[G0W0@ωB97X-D3(BJ)//ωB97X-D3(BJ)] gaseous MnCp(CO)(N2), name: carbonyl(cyclopentadienyl)(dinitrogen)manganese (remark: not checked against measurements; a ground state's spin is unsure): ionization energy of occupied level 13, counted from the highest, degenerate levels grouped = 14.6 eV, ionization energy of occupied level 14, counted from the highest, degenerate levels grouped = 14.7 eV, ionization energy of occupied level 15, counted from the highest, degenerate levels grouped = 14.8 eV, ionization energy of occupied level 16, counted from the highest, degenerate levels grouped = 16.0 eV, ionization energy of occupied level 17, counted from the highest, degenerate levels grouped = 16.5 eV, ionization energy of occupied level 18, counted from the highest, degenerate levels grouped = 17.7 eV
[HSE06 on r2SCAN geometries] amorphous 2:3:1 indium-gallium-zinc oxide, In atom (neighbours O at 2.06, 2.14, 2.16, 2.18, 2.29 and 2.42 Å; nearest metal Ga at 3.08 Å; 3.84 Å from the defect) at an O vacancy holding one H (charge 0; as H on metal; the missing O was bonded to 2 In, 1 Ga and 1 Zn; nearest metals In at 2.0 Å, Zn at 2.2 Å, Ga at 2.4 Å, In at 2.9 Å and Ga at 3.5 Å) (remark: a learned potential made the glass; it may ionize in a larger cell; this form is never the stable one in HSE06): s-orbital spin population in the atom's PAW sphere = 0.002 electrons, atomic p spin population (PAW sphere) = 0.003 electrons, n_d↑ − n_d↓ in the atom's PAW sphere = 0.001 electrons
[HISS] 4H-SiC, Ga_Si-H_i, on the quasi-cubic site of Si, net spin 1 μB at charge -1 and 0 μB at charge -2 (remark: one charge is never the lowest (negative U); the pair isn't bound at some charges; this method missed its lab check): transition level ε(−/2−) measured from the VBM = 1.91 eV, transition level ε(−/2−) measured down from the CBM = 1.77 eV
[PBEsol] one Sb adatom at the A step of Pt(111), the step with a square microfacet (remark: the same calculation in r2SCAN+rVV10 missed its lab check on barriers): diffusion barrier for hops on the terrace above the step = 0.272 eV, E_d for hopping along the lower side of the step edge = 0.672 eV, E_a for step descent by hopping (initial state at the upper step edge) = 0.614 eV, Ehrlich–Schwoebel barrier for hopping (step-descent saddle energy minus terrace saddle energy) = 0.190 eV, E_ex for descent of the step (from the upper edge) = 0.597 eV, E_ES (exchange), descent saddle relative to terrace saddle = 0.173 eV
[r2SCAN+rVV10] Mg_2/ML-MoSe2 (ML = monolayer), lowest heaped or upright form: minimum intra-cluster Mg-Mg bond length = 3.11 Å, nearest-neighbor distance to a surface Se atom = 2.78 Å, q_B(cluster) = 0.92 e, cluster net spin magnetic moment from Hirshfeld analysis = 0.0 Bohr magnetons, adhesion energy from a single-point free-cluster reference at the supported geometry (positive if bound) = 0.82 eV
[RPBE//rev-vdW-DF2] elementary step Si2H6* → SiH3SiH2* + H* on tetragonal MoSi2(112) (Si termination) with (CH3)3CN pre-adsorbed at 2.4 per nm², 1.65 nm² cell (remark: the clean surface's cell may differ in width; it binds differently on the clean surface): ΔΔE_TS (covered − clean, each vs. gas phase) = 0.85 eV
[HSE06] cubic Y2O3 in Ia-3, F on O's site next to interstitial H, charge -1, spin 1/2, about C1 symmetry, nucleus: Y with 6 O at 2.25 to 2.37 Å, 3.74 Å from the atom with the most spin (remark: hardly checked against measurements for such a metal; the orbital term is left out, and may be large; the isotropic part lacks core polarization): ⁸⁹Y isotropic hyperfine coupling constant = -21.5 MHz, ⁸⁹Y dipolar hyperfine coupling constant T (A∥ = A_iso + 2T) = -2.75 MHz
[r²SCAN] NbB2 in #191, fluorine interstitial migration, at the highest saddle for diffusion in three dimensions, F next to 2 B (remark: the real crystal is probably full of vacancies, unlike this ideal one; rough, from a coarse k-mesh): relaxation volume = 15.9 Å³
[rev-vdW-DF2] pristine (110) facet of Ta, ordered monolayer of the amine C6H7N (R-NH2 → RNH2*, R = phenyl), 5.21 molecules per nm², 2 per cell (remark: not checked against measurements; not every molecule is bonded to the surface): grafting energy per molecule from the vapour onto the ungrafted surface (favourable when negative) = -0.80 eV, SAM formation energy per area vs the unfunctionalized surface and gas-phase precursor (favorable when negative) = -4.2 eV/nm²
[scalar-relativistic MP2] Os + Hg system (two neutral atoms in free space), lowest electronic state found, head-on collision, by centre-of-mass energy (remark: not checked against measurements; lacks spin-orbit coupling, which matters here; less sure, as one determinant describes the pair poorly): distance of closest approach at 1 eV = 2.273 Å, distance of closest approach at 3 eV = 2.084 Å, distance of closest approach at 10 eV = 1.827 Å
[HISS] O interstitial in amorphous In-Ga-Zn-O (In:Ga:Zn = 3:2:1) (remark: a learned potential made the glass; not checked against measurements; it may sooner change its charge at some sites; a lower hop is often missed): standard deviation over sites of the lowest single-hop barrier (charge -2, the spare oxide ion moves on) = 0.23 eV
[TASK] near-interface N_O in an a-HfO2/a-InGa3Zn2O8 stack, 6.4 Å into the amorphous InGa3Zn2O8 from interface 1, at a site bonded to 2 Ga + 1 In (remark: one site in one model; the glass itself may hold the carrier; the same calculation in HSE06 missed its lab check): E(+1/0) − E_V, with E_V of amorphous InGa3Zn2O8 = 0.50 eV
[HSE06 ΔSCF on r2SCAN geometries] amorphous In-Ga-Zn oxide (In:Ga:Zn = 3:1:1), nearest metal to an H on metal at an O vacancy holding one H (charge +1) (remark: not checked against measurements; a learned potential made the glass; some sites include a lasting rearrangement of the glass): 1σ width of the Ga 2p core-level shift (CLS) distribution for the 8 sites where that species is Ga = 0.35 eV, 1σ width of the In 3d core-level shift (CLS) distribution for the 10 sites where that species is In = 0.20 eV
[RPBE//rev-vdW-DF2] IrCl(CO) adsorbed on silicon-terminated IrSi(011) (lattice axes b < a < c) with a precoverage of 2.5 Cl per nm², 1.57 nm² cell (remark: the same calculation in rev-vdW-DF2 missed its lab check on clean surfaces; an adsorbed state may be short-lived): formation energy relative to Ir(s), CH4(g), H2O(g), HCl(g) and H2(g) = 1.17 eV, ΔE_ads relative to the clean surface (positive = weaker adsorption) = 0.16 eV
[r²SCAN] Mo in #229, pair of N atoms occupying interstitial sites, 108-site supercell, 3.68 Å apart, sharing 1 host neighbour, each N beside 6 Mo: change in total relaxation volume on association of the two defects = -0.3 Å³, greatest distance moved by a host atom = 0.39 Å, q_Bader(N), lower of 2 distinct values = -1.52 e, higher of the 2 distinct N Bader charges = -1.51 e, minimum N–Mo separation (smallest of its 2 different values) = 1.93 Å, longer of the 2 distinct N–Mo nearest-neighbour distances = 1.95 Å
[rev-vdW-DF2 with HSE06 band edges] wurtzite InN, Ca_In, with the pure elements as reservoirs (remark: an unsure finite-size correction; not checked against measurements): E_form (E_F at midgap) = -0.13 eV, stable charge state q at midgap E_F = -1 e
[rev-vdW-DF2] ZrCp(NMe2)3 adsorbed on W(110), with half a layer of O in threefold hollows (2×1), coverage 0.88 per nm², reacted: split into ZrC9H17N2 (on O) and C2H6N (on W), 1 Zr-N and 1 C-H bonds opened and 1 N-H bond formed (remark: not checked against measurements; other products may be lower): E_ads for reactive adsorption from the gas phase (negative if exothermic) = -2.55 eV
[harmonic transition-state theory on rev-vdW-DF2] the reaction Si2H6* → 2 SiH3* on Si-terminated NiSi2(111) precovered with 7.8 CO per nm², 1.15 nm² cell (remark: this method missed its lab check on clean surfaces' barriers; the layer has a lower arrangement that the search missed; counts from the reactant's rearranged layer; the top may be too high, as its layer is in a higher form than the reactant's; the layer is metastable): log10(s_r) at 300 °C, with s_r the reactive sticking coefficient without blocking by the layer = -12.0
[RPBE//rev-vdW-DF2] *(CH3)2NNH2 → *CH3N(CH2)NH2 + *H on Ru(0001) predosed with fluorine to 11.8 atoms nm⁻², 1.02 nm² cell (remark: the barrier may be too high, as the path starts above the reactants' lowest state): forward barrier E_a,fwd, referenced to the adsorbed reactant = 1.72 eV, ΔΔE_TS (covered − clean, each vs. gas phase) = 0.49 eV
[r2SCAN+rVV10] Pca2_1 HfO2 (011) slab in vacuum (12 cation layers), polar axis c, with 3 H2O taken up on each face and 1 × (H⁺ taken off on the positive face and H⁺ added on the negative face) per 37 Å² cell (remark: not checked against measurements; the bare film is only metastable): total adsorption energy E_ads of H2O per cell, referenced to the clean film (negative = exothermic) = -11.168 eV
[r²SCAN] beta-Ga2O3 in C2/m, Te on O's site, charge +2, on the O site with 3 Ga at 1.84 to 1.94 Å (remark: such values missed their lab check, which had only other elements): initial-state Ga 2p core-level shift ΔE_B with respect to the perfect crystal for the atom at 2.5 Å from the defect centre = 0.87 eV, initial-state Ga 2p core-level shift ΔE_B with respect to the perfect crystal for the atom at 2.6 Å from the defect centre = 1.37 eV, initial-state Ga 2p core-level shift ΔE_B with respect to the perfect crystal for the atom at 2.7 Å from the defect centre = 1.05 eV, initial-state Ga 2p core-level shift ΔE_B with respect to the perfect crystal for the atom at 3.1 Å from the defect centre = 0.94 eV, initial-state ΔE_B(Ga 2p), defective minus perfect crystal, for a single atom 3.2 Å from the defect centre (lower signed value of 2 site types there) = 0.73 eV, initial-state Ga 2p core-level shift (CLS, binding-energy scale) from pristine bulk for one atom in the shell 3.2 Å from the defect center, higher in value of the shell's 2 site classes = 1.02 eV
[optB86b-vdW on r2SCAN geometries] IrO2 in #136, Fe_Ir: atomic magnetic moment of iron = 1.05 Bohr magnetons
[r2SCAN+rVV10] 2% biaxially compressed free-standing ML 2H-WSe2 containing one P_Se defect (remark: depends on the cell's size; a carrier spreads over the cell; not checked against measurements): formation energy when neutral (from black P and solid Se) = 1.47 eV
[harmonic transition-state theory on optB88-vdW//rev-vdW-DF2] reaction Rh(EtCp)(cod)* → Rh(cyclo[C(CHCH3)CHCHCHCH])(cod)* + H* on Rh(100), cod: 1,5-cyclooctadiene (remark: the same calculation in rev-vdW-DF2 missed its lab check on barriers; an adsorbed state has a lower form, perhaps behind a barrier): lg(k_fwd/s⁻¹) at 200 °C = 10.4, lg(k_fwd/s⁻¹) at 300 °C = 10.8, lg(k_fwd/s⁻¹) at 400 °C = 11.1
[r2SCAN on HSE06 geometries] Si2N2O in Cmc21, N on O's site next to N on O's site, charge -1, spin 1/2, about Cs symmetry, nucleus: N with 2 Si at 1.70 Å, part of the defect and with the most spin (remark: this charge is never the stable one): ¹⁴N quadrupole coupling constant e²qQ/h = 5.06 MHz, net spin within the atom's Voronoi cell = 0.775 electrons
[transition-state theory on r2SCAN+rVV10] α-cristobalite SiO2(101) with 4.9 single silanols per nm², reaction O-Co(iPr-amd)* + H2O → O-Co(OH)* + HiPr-amd (co-reactant's ligand exchange; following O-H* + Co(iPr-amd)2 → O-Co(iPr-amd)* + HiPr-amd; the grafted Co is bonded to one O and one OH of the surface; iPr-amd = N,N'-diisopropylacetamidinato), 1.63 nm² cell (remark: this method missed its lab check on barriers; a lower path may exist; the products lie above the transition state; the reference surface isn't in its lowest form; the reference surface relaxed to a lower form): lg(k/s⁻¹), adsorbed state → TS, at 100 °C = 10.6, lg(k/s⁻¹), adsorbed state → TS, at 200 °C = 11.1, lg(k/s⁻¹), adsorbed state → TS, at 300 °C = 11.4, lg(k/s⁻¹), adsorbed state → TS, at 400 °C = 11.6
[r2SCAN+rVV10//rev-vdW-DF2] CH3CH2I adsorbed on Ir(111) precovered with 1.9 (MeCp) per nm², 1.61 nm² cell (remark: the same calculation in rev-vdW-DF2 missed its lab check on clean surfaces; the clean surface's cell may differ in width): ΔE_ads relative to the clean surface (positive = weaker adsorption) = 0.27 eV
[r2SCAN+rVV10] Si2H6 on GaN(0001) with 75% of top Ga sites capped by OH and 25% by H2O, coverage 0.95 per nm², intact (remark: not checked against measurements; the slab has an unscreened polarization field; the surface is metastable, as it has a lower form): E_ads (negative for stable adsorption) = -0.32 eV
[HISS] a Ge vacancy near the interface of SiO2 on relaxed Si0.25Ge0.75(001), 6.1 Å into the Si0.25Ge0.75 from interface 2, at a site bonded to 3 Ge + 1 Si (remark: one site in one model; a nearby site is lower; a lower state of another sort isn't counted; the same calculation in HSE06 missed its lab check): effective correlation energy U (negative for negative-U behavior), charge state -1 = 0.50 eV, effective correlation energy U (negative for negative-U behavior), charge state -2 = 0.33 eV, effective correlation energy U (negative for negative-U behavior), charge state -3 = 0.26 eV
[ωB97X-D3(BJ)] the gas-phase abstraction Rh(EtCp)(chd) + Br → Rh(cyclo[C(CH2CH2)CHCHCHCH])(chd) + HBr, chd: 1,3-cyclohexadiene: length of the first reactant's carbon–hydrogen bond undergoing reaction = 1.10 Å, C-H Mayer BO (reacting bond, reactant 1) = 0.97, atomic charge of Rh in the first reactant from Hirshfeld population analysis = 0.33 e, Hirshfeld charge of the reaction-site C atom in the first reactant = -0.12 e
[r²SCAN] Cu2O in #224, Pd_i (remark: the spin is unsure; a lower state may be missing): number of unpaired electrons in the 0 charge state = 0.0, number of unpaired electrons in the -1 charge state = 1, Pd site-projected magnetic moment inside the PAW augmentation sphere, defect charge -1 = 0.07 Bohr magnetons
[r2SCAN+rVV10] bare hexagonal La2O3(0001), band of the antisymmetric Mo-O stretch of O bonded to La and Mo (2 modes per cell) at the reacting site after the step MoO2Cl2 → MoO2Cl* + Cl*, 1.2 nm² cell (remark: such values missed their lab check in r2SCAN+rVV10; the product may have lower forms): intensity-weighted mean harmonic frequency = 837 1/cm